Computed values

Formula & Case & Functional & Result \\
\hline
Ca/Nb co-substituted GaN in the layered hexagonal phase, kept flat, with cation-site fractions of 25% and 12.5%, respectively & zero stress, one Ga$_{30}$Ca$_{12}$Nb$_{6}$N$_{48}$ special quasirandom structure (SQS) & r2SCAN+rVV10 & mean q$_{B}$(Ga) 1.63 e; mean q$_{B}$(Nb) 2.35 e; mean q$_{B}$(Ca) 1.43 e; mean q$_{B}$(N) -1.67 e \\
Zn/Ti co-substituted GaN in the layered hexagonal phase, kept flat, with cation-site fractions of 8.33% and 8.33%, respectively & in-plane cell vectors of the wurtzite phase's (0001) plane scaled by +2% biaxial strain, one special quasi-random Ga$_{40}$Zn$_{4}$Ti$_{4}$N$_{48}$ cell & r2SCAN+rVV10 & mean q$_{B}$(Ga) 1.70 e; mean q$_{B}$(Zn) 1.13 e; mean q$_{B}$(Ti) 2.06 e; mean q$_{B}$(N) -1.68 e \\
Li/Zr co-substituted GaN in the layered hexagonal phase, kept flat, with cation-site fractions of 12.5% and 25%, respectively & zero stress, one Ga$_{30}$Zr$_{12}$Li$_{6}$N$_{48}$ special quasirandom structure (SQS) & r2SCAN+rVV10 & mean q$_{B}$(Ga) 1.67 e; mean q$_{B}$(Li) 0.88 e; mean q$_{B}$(Zr) 2.32 e; mean q$_{B}$(N) -1.73 e \\
rock salt-type GaN:Zn,W (12.5% Zn, 4.17% W, relative to all cations) & zero stress, one Ga$_{40}$Zn$_{6}$W$_{2}$N$_{48}$ special quasirandom structure (SQS) & r2SCAN+rVV10 & mean q$_{B}$(Ga) 1.75 e; mean q$_{B}$(Zn) 1.22 e; mean q$_{B}$(W) 2.61 e; mean q$_{B}$(N) -1.72 e \\
gallium and vanadium co-doped tetragonal-phase ZrO$_{2}$ (P42/nmc), at 3.12% and 3.12% of cation sites, respectively & zero stress, one Zr$_{30}$GaVO$_{64}$ special quasirandom structure (SQS) & r2SCAN+rVV10 & mean q$_{B}$(Ga) 1.99 e; mean q$_{B}$(Zr) 2.70 e; mean q$_{B}$(V) 2.32 e; mean q$_{B}$(O) -1.33 e \\
GaN in the layered hexagonal phase constrained to stay flat, with P replacing 2.08% of the anions & Ga$_{48}$PN$_{47}$ supercell, cell shape and volume relaxed to zero stress & r2SCAN+rVV10 & mean q$_{B}$(Ga) 1.69 e; mean q$_{B}$(N) -1.70 e; mean q$_{B}$(P) -1.15 e \\